{"compound": "Si dangling bond (backed by three C) with added F near the interface of nitrided SiO2 on the polar faces of 4H-SiC", "system": "0.7 Å into the 4H-SiC from interface 1, the Si face, (0001), of 4H-SiC against nitrided SiO2", "method": "r2SCAN meta-GGA", "remark": "one site in one model; the site was built around H, so may be tight; a lower structure may be missing; not checked against measurements", "binding energy (positive if bound) relative to interstitial F 7.3 Å into the 4H-SiC (Fermi level at the VBM of 4H-SiC) [eV]": 5.54, "binding energy (positive if bound) relative to interstitial F 7.3 Å into the 4H-SiC (Fermi level at mid-gap of 4H-SiC) [eV]": 6.55, "binding energy (positive if bound) relative to interstitial F 7.3 Å into the 4H-SiC (Fermi level at the CBM of 4H-SiC) [eV]": 5.09}